LaInOSe2 (space group Aem2)
functional: HISS
calculated direct band gap: 2.307 eV

AgAlTe2, (010)-oriented film, about 9 Å thick ({110} on the underlying cubic axes), with Se for the outermost Te
functional: HSE06 hybrid DFT
valence band maximum below the vacuum level: 6.00 eV